Simulation summary

Q: What does LC-ωPBE-D3(BJ)/SMD//B3LYP-D4 give for aqueous-phase scission of the aluminum–oxygen bond in Al(OH)2(H2O)-OAl(OH)2(H2O) (a molecular model for Al2O3) by the H2PO4⁻ ion (3 extra explicit H2O, [etchant] = 1 M, incoming ligand coordinates to the metal first) (remark: this method missed its lab check; the metal has fewer neighbors than in many solids, so may react far more easily than its film; the metal may hold too few waters; ωB97M-V's barriers on metals are below measured ones; forms with a further bridge, which can be much lower, were left out)?
A: The free energy of activation ΔG_act (25 °C, max. rise from reactants or any prior minimum) is 32.1 kJ mol⁻¹ and the log10 of the reaction rate per bond in 1/s from the Eyring equation at 25 °C with 1 M etchant is 7.2.

Task: estimate the LC-ωPBE-D3(BJ)/SMD//B3LYP-D4 result for the aqueous cleavage of the Si-O bond of Si(OH)2F-OSi(OH)3 (a cluster model of SiO2) by HF2⁻ (4 further explicit waters, etchant at 1 mol/L, associative path) (remark: this method missed its lab check; the vibrations don't confirm a saddle).
Answer: free energy of activation ΔG_act (25 °C, max. rise from reactants or any prior minimum) 43.1 kJ mol⁻¹ and log10 of the reaction rate per bond in 1/s from the Eyring equation at 25 °C with 1 M etchant 5.2

Task: estimate the PBE0-D3(BJ)/SMD//B3LYP-D4 result for aqueous H2O2/HF oxidation of the Si-H bond, with Si(OSiH3)2(SiH3)-H as a cluster model of the native oxide of silicon (3 extra waters included explicitly, relative to the preassociated etchant at 1 M, multistep oxidation path) (remark: this method missed its lab check).
Answer: free energy of activation ΔG_act (25 °C, max. rise from reactants or any prior minimum) 111.7 kJ mol⁻¹ and lg(k/s⁻¹) per bond from Eyring theory at 25 °C and c(preassociated etchant) = 1 mol/L -6.8

Task: estimate the r2SCAN-D4/SMD//B3LYP-D4 result for the wet-etch step cleaving the Si-H bond of SiH(GeH3)2-H (SiGe cluster model) with OH⁻ and N(CH3)4⁺ in water (3 additional explicit water molecules, 1 M preassociated etchant, associative pathway) (remark: this method missed its lab check; rough, as its top isn't a saddle).
Answer: free energy of activation ΔG_act (25 °C, max. rise from reactants or any prior minimum) 65.3 kJ mol⁻¹ and lg(k/s⁻¹) per bond from Eyring theory at 25 °C and c(preassociated etchant) = 1 mol/L 1.4